Simulation summary

Task: estimate the ωB97M-V//ωB97X-D3(BJ) result for the H⁻ + AsO₂ dissociation channel of isolated AsO₂H⁻ (remark: not checked against measurements).
Answer: dissociation energy at 0 K 3.77 eV

Q: What does ωB97M-V//ωB97X-D3(BJ) give for the gas-phase dissociation ScCl2(OMe)⁺ → ScCl2⁺ + OCH3 (remark: not checked against measurements)?
A: The dissociation energy at 0 K is 2.06 eV.

Task: estimate the ωB97M-V//ωB97X-D3(BJ) result for the unimolecular decomposition of isolated Mo(O₂CH)⁺ to O₂CH and Mo⁺ (remark: not checked against measurements).
Answer: dissociation energy at 0 K 4.00 eV

Q: What does ωB97M-V//ωB97X-D3(BJ) give for the gas-phase dissociation Si(NH2)(OMe)⁺ → Si(OMe)⁺ + NH2 (remark: not checked against measurements)?
A: The dissociation energy at 0 K is 2.15 eV.

Task: estimate the ωB97M-V//ωB97X-D3(BJ) result for the gas-phase dissociation VO(OH)2⁻ → V(OH)2⁻ + O (remark: not checked against measurements; unsure, as CCSD(T) disagrees; a ground state's spin is unsure; spin-contaminated).
Answer: dissociation energy at 0 K 6.82 eV

Q: What does ωB97M-V//ωB97X-D3(BJ) give for C₂H₅I⁺ → CH₃⁺ + CH₂I (gas phase) (parent molecule: iodoethane) (remark: not checked against measurements)?
A: The dissociation energy at 0 K is 4.44 eV.

Task: estimate the ωB97M-V//ωB97X-D3(BJ) result for the Cl⁻ + Mo(CO) dissociation channel of isolated MoCl(CO)⁻ (remark: not checked against measurements).
Answer: dissociation energy at 0 K 2.61 eV

Q: What does ωB97M-V//ωB97X-D3(BJ) give for the gas-phase dissociation Mn(EtCp)2⁺ → Mn(EtCp)⁺ + EtCp (remark: not checked against measurements; far from the other functionals)?
A: The dissociation energy at 0 K is 3.54 eV.

Task: estimate the ωB97M-V//ωB97X-D3(BJ) result for CH₃CHFCH₃⁺ → CH₃⁺ + CH₃CHF (gas phase) (parent molecule: 2-fluoropropane) (remark: not checked against measurements).
Answer: dissociation energy at 0 K 2.86 eV

Q: What does ωB97M-V//ωB97X-D3(BJ) give for the gas-phase dissociation AlMe2(CH2Ph)⁻ → AlMe2 + CH2Ph⁻ (remark: not checked against measurements)?
A: The dissociation energy at 0 K is 2.36 eV.

Q: What does ωB97M-V//ωB97X-D3(BJ) give for the gas-phase dissociation InH⁻ → In⁻ + H (remark: not checked against measurements; an atom's spin-orbit lowering may be too small)?
A: The dissociation energy at 0 K is 2.50 eV.

Q: What does ωB97M-V//ωB97X-D3(BJ) give for the gas-phase dissociation Pt(OAc)2⁻ → Pt(OAc)⁻ (rearranged) + OAc (remark: not checked against measurements)?
A: The dissociation energy at 0 K is 4.26 eV.

Q: What does ωB97M-V//ωB97X-D3(BJ) give for the gas-phase dissociation IrCp(PF3)⁻ → IrCp + PF3⁻ (remark: not checked against measurements)?
A: The dissociation energy at 0 K is 4.87 eV.

Task: estimate the ωB97M-V//ωB97X-D3(BJ) result for the gas-phase dissociation GeCl(NH2)3⁻ → GeCl(NH2)2 + NH2⁻ (remark: not checked against measurements).
Answer: dissociation energy at 0 K 3.10 eV

Task: estimate the ωB97M-V//ωB97X-D3(BJ) result for the O⁻ + AlH dissociation channel of isolated Al(O)H⁻ (remark: not checked against measurements).
Answer: dissociation energy at 0 K 4.54 eV

Task: estimate the ωB97M-V//ωB97X-D3(BJ) result for the SiF₂⁺ + Cl dissociation pathway of isolated SiF₂Cl⁺ (remark: not checked against measurements).
Answer: dissociation energy at 0 K 4.81 eV

Q: What does ωB97M-V//ωB97X-D3(BJ) give for the gas-phase dissociation [(InI3)2]⁺ (rearranged) → InI3⁺ + InI3 (remark: not checked against measurements)?
A: The dissociation energy at 0 K is 1.80 eV.

Task: estimate the ωB97M-V//ωB97X-D3(BJ) result for the F⁻ + CN dissociation channel of isolated FCN⁻ (parent molecule: cyanogen fluoride) (remark: not checked against measurements).
Answer: dissociation energy at 0 K 2.54 eV

Q: What does ωB97M-V//ωB97X-D3(BJ) give for the gas-phase dissociation GeEt3Cl⁺ → GeEt2Cl + C2H5⁺ (remark: not checked against measurements)?
A: The dissociation energy at 0 K is 2.40 eV.

Q: What does ωB97M-V//ωB97X-D3(BJ) give for the H⁻ + GaH₂(CO) dissociation channel of isolated GaH₃(CO)⁻ (remark: not checked against measurements)?
A: The dissociation energy at 0 K is 3.02 eV.

Task: estimate the ωB97M-V//ωB97X-D3(BJ) result for the gas-phase dissociation SiCl4(PMe3)⁻ → SiCl4⁻ + PMe3 (remark: not checked against measurements).
Answer: dissociation energy at 0 K 0.15 eV

Task: estimate the ωB97M-V//ωB97X-D3(BJ) result for the gas-phase dissociation YH(OEt)2⁺ → Y(OEt)2⁺ + H (remark: not checked against measurements).
Answer: dissociation energy at 0 K 0.07 eV

Task: estimate the ωB97M-V//ωB97X-D3(BJ) result for the gas-phase dissociation ZrCl2(NMe2)2⁺ → ZrCl(NMe2)2⁺ + Cl (remark: not checked against measurements).
Answer: dissociation energy at 0 K 3.32 eV

Task: estimate the ωB97M-V//ωB97X-D3(BJ) result for the gas-phase dissociation Ir(SiH3)⁻ → Ir⁻ + SiH3 (remark: not checked against measurements).
Answer: dissociation energy at 0 K 3.41 eV